DFT results

Q: What does r2SCAN give for the V(Mg)^× defect in CaMg2Pt9 in R-3m (calculated in a cell of 36 atoms)?
A: The mean outward NN displacement Δr around the defect is -0.081 Å and the maximum displacement of a host atom from its unrelaxed position is 0.573 Å.

Task: estimate the r2SCAN result for a neutral W-on-Mo antisite in Ta2WMo in Fm-3m (32-atom cell).
Answer: mean outward NN displacement Δr around the defect 0.007 Å and maximum displacement of a host atom from its unrelaxed position 0.008 Å

Q: What does r²SCAN+D3(BJ) give for the V(Sn)^× defect (site 2 of 2) in TaSn3Se8 in P-3m1 (calculated in a cell of 36 atoms)?
A: The mean outward NN displacement Δr around the defect is -0.047 Å and the maximum displacement of a host atom from its unrelaxed position is 0.074 Å.

Q: What does r2SCAN give for the Zn(Rh)^× defect in La2Rh3Zn in R-3m (calculated in a cell of 24 atoms)?
A: The mean outward NN displacement Δr around the defect is 0.014 Å and the maximum displacement of a host atom from its unrelaxed position is 0.260 Å.

Q: What does r2SCAN give for the V(P)^× defect (next to 3 Ga and 1 In) in InGa5P6 in P2 (calculated in a cell of 24 atoms)?
A: The mean outward NN displacement Δr around the defect is -0.119 Å and the maximum displacement of a host atom from its unrelaxed position is 0.786 Å.

Task: estimate the r2SCAN result for the V(Au)^× defect (next to 2 Au and 6 Sn) in AuCuSn2 in P-3m1 (calculated in a cell of 36 atoms).
Answer: mean outward NN displacement Δr around the defect -0.118 Å and maximum displacement of a host atom from its unrelaxed position 0.124 Å

Task: estimate the r2SCAN result for the V(Bi)^× defect (site 3 of 3) in Ba5Bi3O in Fmmm (calculated in a cell of 36 atoms).
Answer: mean outward NN displacement Δr around the defect 0.079 Å and maximum displacement of a host atom from its unrelaxed position 0.236 Å

Task: estimate the r2SCAN result for the Ba(Ca)^× defect in Ba3Ca in P4/mmm (calculated in a cell of 32 atoms).
Answer: mean outward NN displacement Δr around the defect 0.068 Å and maximum displacement of a host atom from its unrelaxed position 0.072 Å

Task: estimate the r2SCAN result for neutral antisite potassium on the rubidium sublattice in ordered Cs2Rb0.5K0.5Sb in P-6m2, hexagonal (32-atom simulation cell).
Answer: mean outward NN displacement Δr around the defect -0.056 Å and maximum displacement of a host atom from its unrelaxed position 0.056 Å

Q: What does r2SCAN give for the V(Co)^× defect in RhCo2Al4 in R-3m (calculated in a cell of 28 atoms)?
A: The mean outward NN displacement Δr around the defect is 0.050 Å and the maximum displacement of a host atom from its unrelaxed position is 0.187 Å.

Task: estimate the r2SCAN result for the V(Ir)^× defect in Ru2IrNiAl4 in R-3m (calculated in a cell of 32 atoms).
Answer: mean outward NN displacement Δr around the defect -0.063 Å and maximum displacement of a host atom from its unrelaxed position 0.065 Å

Task: estimate the r2SCAN result for a neutral N vacancy (site 2 of 3) in Al4N3P in Pm (32-atom cell).
Answer: mean outward NN displacement Δr around the defect 0.078 Å and maximum displacement of a host atom from its unrelaxed position 0.222 Å